Relaxed structures from a DFT study of one impact of a neutral 25 eV Ar atom on amorphous SiO2 with 2.1 OSiMe3 and 2.1 OH per nm²; incident along the normal, on a line that passes 1.65 Å from H 1.5 Å above the top and 0.92 Å from O 1.2 Å below the top

They can include metastable forms, forms that only their symmetry keeps from distorting, and reference structures, such as a clean host or a free molecule. Many lattices were held, and may come from another functional. Learned potentials proposed many of the starting structures, and made any amorphous part.

A slab after an impact (1 Ar, 9 C, 36 H, 60 O and 32 Si atoms), relaxed in r2SCAN with the first 19 atoms held:
138
Lattice="-0.1842 12.0409 0 -12.0482 0 0 0 0 27.5" pbc="T T F"
H -5.553 8.504 2
H -10.652 2.37 2.221
H -6.157 4.253 2.189
H -0.609 11.547 2.235
O -11.779 11.59 2.618
O -11.277 2.226 2.933
O -3.887 3.645 3.092
H -1.415 4.226 3.212
Si -5.443 3.958 3.436
Si -5.477 8.685 3.449
Si -11.277 0.764 3.654
O -4.856 10.182 3.744
H -9.108 4.14 3.884
Si -2.604 3.98 4.027
O -6.107 2.668 4.147
O -4.499 7.546 4.092
O -6.972 8.57 4.086
O -9.812 0.405 4.21
O -5.56 5.182 4.481
O -3.009 0.164 4.551
O -0.405 0.825 4.748
O -2.984 5.371 4.838
O -8.222 10.707 4.797
O -2.29 2.703 4.965
Si -4.396 6.187 5.001
Si -4.042 10.867 4.973
Si -1.899 1.157 5.237
Si -8.702 0.028 5.339
Si -7.854 9.226 5.278
Si -9.207 4.248 5.37
O -2.966 9.776 5.539
O -7.477 1.069 5.609
Si -6.744 2.511 5.627
O -9.155 5.839 5.558
O -9.204 8.395 5.679
O -7.86 3.605 6.005
O -10.461 3.607 6.232
O -5.113 11.252 6.154
O -4.701 6.434 6.567
Si -9.284 7.048 6.603
O -6.938 9.254 6.613
O -5.534 2.802 6.69
O -1.843 0.974 6.84
O -9.615 11.843 6.759
Si -2.573 9.545 7.1
O -1.007 9.828 7.332
O -10.669 6.828 7.445
O -7.989 7.065 7.609
O -2.996 8.079 7.625
Si -4.782 11.413 7.749
Si -10.837 3.248 7.792
Si -4.555 2.5 7.927
O -0.379 2.922 7.911
O -3.038 3.067 7.906
Si -4.309 7.18 7.949
O -4.405 0.931 8.045
Si -7.111 8.401 7.982
O -3.402 10.618 7.973
Si -1.739 2.044 8.061
Si -9.919 0.302 8.218
O -9.961 1.945 8.275
O -11.619 11.817 8.409
O -5.61 8.021 8.458
O -10.476 4.546 8.741
Si -0.307 10.4 8.684
Si -10.859 6.134 8.918
O -5.839 10.97 8.879
O -7.981 9.239 9.035
O -3.922 6.18 9.148
O -11.265 9.27 9.075
O -5.284 3.014 9.335
O -1.83 1.226 9.448
O -9.154 11.674 9.35
O -0.29 6.215 9.608
O -1.403 10.68 9.841
O -9.963 7.083 9.932
Si -8.431 10.393 10.09
Si -10.617 8.542 10.38
O -3.879 11.617 10.419
Si -2.316 11.944 10.376
H -8.512 2.765 10.523
Si -5.567 11.178 10.528
Si -5.593 2.353 10.735
Si -3.686 6.346 10.757
O -5.648 0.834 11.003
O -2.313 7.218 10.974
O -9.556 9.596 11.009
O -7.208 10.913 10.966
Si -0.737 6.844 11.066
Ar -0.064 2.969 11.29
O -3.502 4.844 11.379
H -5.162 7.988 11.414
O -11.867 8.18 11.366
O -5.137 9.807 11.401
O -4.924 7.036 11.533
H -4.169 9.783 11.471
C -8.584 2.498 11.59
H -8.291 5.641 11.644
H -8.392 1.423 11.694
O -1.614 0.238 11.87
H -9.634 2.671 11.853
O -5.93 3.365 11.9
H -4.203 4.624 12.014
O -0.486 5.815 12.278
C -7.864 5.339 12.608
Si -7.473 3.535 12.654
H -2.202 9.359 12.746
H -6.964 5.946 12.769
H -11.463 10.964 13.255
H -8.592 5.597 13.389
Si -1.758 11.72 13.421
C -2.556 10.037 13.536
H -3.65 10.1 13.482
H -11.364 0.581 13.879
Si -0.597 5.806 13.934
C -12.02 11.632 13.926
H -2.943 6.639 13.974
H -3.543 1.021 14.093
H -2.881 4.872 14.124
H -0.3 3.357 14.206
H -10.782 4.183 14.15
H -7.01 1.791 14.338
H -10.72 7.336 14.305
H -0.189 8.238 14.254
C -7.324 2.842 14.364
C -2.394 5.805 14.431
C -2.536 0.858 14.5
C -11.809 4.254 14.532
H -2.315 9.567 14.499
H -2.049 1.836 14.597
C -11.774 7.31 14.609
H -8.306 2.878 14.855
H -11.903 11.252 14.949
H -6.62 3.403 14.989
H -2.657 0.443 15.51
H -2.498 5.896 15.52
H -11.762 4.237 15.629
H -11.809 7.315 15.706
